crystal & space group & system & theory & remark & result \\
\hline
MgCr$_2$Te$_4$ & I4$_1$/amd & substitutional titanium on the chromium site (Ti$_{\mathrm{Cr}}$), 1 in 8 & DFT-r2SCAN & doubtful: it includes the strain energy of another functional's geometry & energy of substitution -0.81 eV \\
Mn$_2$TiS$_4$ & C2/m & (010)-oriented surface, 6.6 Å film & DFT-r2SCAN & - & maximum atom-resolved spin moment 4.422 μ_B \\
KLaS$_2$ & R-3m & (11-20)-oriented surface, 10.6 Å film & DFT-PBEsol & - & IP 4.34 eV \\
K$_2$CaCdSb$_2$ & P-4m2 & substitutional tin on the antimony site (Sn$_{\mathrm{Sb}}$), 1 in 8 & DFT-PBEsol & - & total spin moment m$_s$ of the cell 1 μ_B; maximum atom-resolved spin moment 0.311 μ_B \\
TiCuNiAl & F-43m & - & EAM (force field) & - & V/N 14.2 Å3/atom \\
CrFeNi6 & P4/mmm & neutral Cr-on-Ni antisite (next to 4 Cr and 8 Ni), 32-atom cell & DFT-r2SCAN & doubtful & mean outward displacement of first-shell atoms from the defect site 0.012 Å; maximum host-atom displacement Δr$_{max}$ 0.028 Å \\
MgCu$_8$In$_3$ & P3m1 & neutral indium-site vacancy (V$_{\mathrm{In}}$) (next to 12 Cu, 3 In and 1 Mg), 36-atom cell & r2SCAN+SOC & - & electronic DOS in a window of about ±0.4 eV centered on the Fermi energy 0.311 states/eV per atom \\
ordered In$_{0.2}$Al$_{0.8}$P$_{0.8}$As$_{0.2}$ & Imm2 & neutral aluminum-site vacancy (V$_{\mathrm{Al}}$) (site 2 of 4), 30-atom cell & DFT-r2SCAN & - & mean outward displacement of first-shell atoms from the defect site -0.105 Å; maximum host-atom displacement Δr$_{max}$ 0.293 Å \\
CuAlSe$_2$ & P4$_2$/m & (101)-oriented surface, 4.2 Å film & r2SCAN+D3(BJ) & - & IP 5.37 eV \\
Ca$_5$Mg$_4$Y & P4/mmm & (110)-oriented surface, 10.9 Å film & DFT-r2SCAN & doubtful & electronic DOS in a window of about ±0.2 eV centered on the Fermi energy 0.977 states/eV per atom \\
TaPd$_2$ & Immm & substitutional aluminum on the palladium site (Al$_{\mathrm{Pd}}$), 1 in 18 & r2SCAN-L & - & electronic DOS in a window of about ±0.4 eV centered on the Fermi energy 0.558 states/eV per atom \\
Ni$_5$B$_3$ & Fmmm & substitutional gold on the nickel site (Au$_{\mathrm{Ni}}$) (4-fold site), 1 in 20 & DFT (LDA) & - & electronic DOS in a window of about ±0.4 eV centered on the Fermi energy 0.520 states/eV per atom \\
Pb6Te3SeS2 & Pmmm & - & DFT-PBEsol & - & formation energy from the elements -0.43 eV atom⁻¹ \\
In6GaPAs6 & Imm2 & Mg substituting for In (site 4 of 6), 1 in 12 & DFT-PBEsol & - & calculated energy of the lowest unoccupied state relative to the highest occupied state 0.000 eV \\
Ta$_2$NbCN$_2$ & P3m1 & (11-20)-oriented surface, 5.9 Å film & DFT-PBEsol & - & WF 4.34 eV \\
Mg6La2Si3 & P31m & neutral Mg vacancy (7-fold site), 66-atom cell & DFT-r2SCAN & doubtful & electronic DOS in a window of about ±0.4 eV centered on the Fermi energy 0.286 states/eV per atom \\
Ni$_2$Si & Pmmn & neutral nickel-on-silicon antisite (Ni$_{\mathrm{Si}}$), 36-atom cell & SOGGA11 & - & electronic DOS in a window of about ±0.4 eV centered on the Fermi energy 0.688 states/eV per atom \\
Ga5Al3P5As3 & P1 & neutral Ga vacancy (site 3 of 5), 32-atom cell & MS-PBEl & doubtful: the moment doesn't fit the electron count, so bands are partly filled on this k-mesh & total spin moment m$_s$ of the cell 0.776 μ_B; maximum atom-resolved spin moment 0.112 μ_B \\
CoPt$_3$Ni$_2$Si$_6$ & P4mm & substitutional aluminum on the nickel site (Al$_{\mathrm{Ni}}$) (site 1 of 2), 1 in 8 & DFT-HSE06 & - & energy of substitution 2.44 eV \\
Ag$_3$MnP$_2$O$_8$ & P-1 & neutral native oxygen interstitial (O$_{\mathrm{i}}$), 42-atom cell & r2SCAN+rVV10 & - & maximum atom-resolved spin moment 3.458 μ_B \\
ordered TiSi$_{1.5}$Ge$_{0.5}$ & C2 & - & DFT-PBEsol & - & electronic DOS in a window of about ±0.4 eV centered on the Fermi energy 0.361 states/eV per atom; mixing energy relative to TiSi$_2$ and TiGe$_2$ in the Fddd structure 16.74 meV/atom \\
Zr2AgS4 & I41/amd & neutral Zr vacancy, 28-atom cell & DFT-r2SCAN & - & electronic DOS in a window of about ±0.4 eV centered on the Fermi energy 0.027 states/eV per atom \\
YAu$_2$Ga$_2$ & Cmme & substitutional cadmium on the gallium site (Cd$_{\mathrm{Ga}}$) (4-fold site), 1 in 12 & DFT-r2SCAN & - & electronic DOS in a window of about ±0.4 eV centered on the Fermi energy 0.417 states/eV per atom \\
Sc10C2NCl15 & P1 & - & TPSS & - & electronic DOS in a window of about ±0.4 eV centered on the Fermi energy 0.366 states/eV per atom \\
Ge$_4$HfSnO$_8$ & P2/m & - & DFT-r2SCAN & - & calculated widest DOS gap near the Fermi level E$_F$ 1.895 eV; calculated energy of the lowest unoccupied state relative to the highest occupied state 1.895 eV \\
Ga$_6$P$_3$As$_2$Sb & Cm & - & DFT-r2SCAN & - & lattice parameter a 13.22 Å; b 3.987 Å; c 11.27 Å \\
Rb$_3$O$_4$F & I4/mmm & (110)-oriented surface, 11.4 Å film & DFT-HSE06 & - & IP 4.04 eV \\
Y4C2Te & R-3m & (11-20) surface, 5.5 Å film & DFT-HSE06 & doubtful: it includes the strain energy of another functional's geometry & surface formation energy 1.21 J m-2 \\
Rb$_2$KRhF$_6$ & Fm-3m & (110)-oriented surface, 6.3 Å film & DFT-PBEsol & - & conduction band minimum below the vacuum level 2.17 eV \\
NiTa2O6 & P42/mnm & (001) surface, 13.5 Å film & DFT-r2SCAN & - & surface formation energy 2.55 J m-2 \\
Ir$_4$Pt$_5$ & I4/mmm & - & DFT-r2SCAN & - & lattice parameter a 8.286 Å; c 3.889 Å; crystal density 21.70 g/cm3; mean nearest-neighbor separation 2.688 Å; shortest interatomic distance 2.621 Å \\
InClBr$_2$ & C2 & 2D sheet, 1 layer & HSEsol & - & IP 8.35 eV \\